Calculations on H in the Ta matrix (T = 500 K) with r2SCAN yield a free energy of segregation to grain boundaries of -0.089 eV, a segregation energy at the deepest site of -0.123 eV and a volume added per dissolved atom of 2.726 Å³.
With r2SCAN+rVV10 with HSE06 band edges, we obtain for a hexagonal LaZn5 (0001) contact to trigonal CaZn2P2 (0001) (remark: this method failed a lab check: a barrier's change between two metals on one substrate) an electron barrier of 0.91 eV and a hole barrier of 0.59 eV.